Computed values

formula & case & theory & remark & reaction threshold energy from thermochemistry at 0 K [eV] \\
\hline
gas-phase ion-pair formation e⁻ + n-C3F7I → C2F5⁻ + CF2I⁺ + e⁻ & parent molecule: heptafluoro-1-iodopropane & r2SCAN-D4//ωB97X-D3(BJ) & not checked against measurements & 9.86 \\